[r2SCAN meta-GGA] Rh2CuSn2 (Pmma): electrons per atom (filled shells, Sn 5p) = 2.6, band centre from the Fermi level (filled shells, Sn 5p) = -3.83 eV
[r2SCAN meta-GGA] Sc5AuGa4 (P4/mmm): electrons per atom (filled shells, Ga 4p) = 2.4, band centre from the Fermi level (filled shells, Ga 4p) = -2.78 eV
[r²SCAN+rVV10] C18H11BrN3O4Re (P-1): electrons per atom (filled shells, Re 5d) = 5.8, band centre from the valence band top (filled shells, Re 5d) = -2.14 eV, electrons per atom (filled shells, C 2p) = 2.6, band centre from the valence band top (filled shells, C 2p) = -5.23 eV, electrons per atom (filled shells, O 2p) = 4.5, band centre from the valence band top (filled shells, O 2p) = -5.53 eV
[r²SCAN+rVV10] Tl4Er3ScS8 (R-3m): electrons per atom (filled shells, Tl 6s) = 1.9, band centre from the valence band top (filled shells, Tl 6s) = -4.74 eV, electrons per atom (filled shells, Tl 6p) = 0.9, electrons per atom (filled shells, Er 5d) = 1.8, electrons per atom (filled shells, Sc 3d) = 1.6, electrons per atom (filled shells, S 3p) = 4.7